DFT results

Ti₃VC₄ in I4/mmm by r2SCAN -> average volume per atom 9.8 Å³/atom
CsC4N3 in P-1 by r2SCAN (remark: doubtful: two programs disagree under PBEsol) -> average volume per atom 24.3 Å³/atom